Task: estimate the HSE06 ΔSCF result for an N atom (bonded to 1 Al at 1.90 Å and 3 Ga at 1.92 to 1.99 Å; 2.3 Å from the defect's centre; 6.2 Å into the Al0.25Ga0.75N from the interface at the Ga face (0001) of GaN) at interstitial H (charge -1; 4.8 Å into the Al0.25Ga0.75N from the interface at the Ga face (0001) of GaN) in a stack of pseudomorphic Al$_{0.25}$Ga$_{0.75}$N layer on a GaN(0001) substrate (remark: atoms' shifts narrowly missed their lab check; one small model of the interface; the alloy is an ordered stand-in).
Answer: core-level N 1s binding-energy shift (relative to the same atom without the defect) -0.58 eV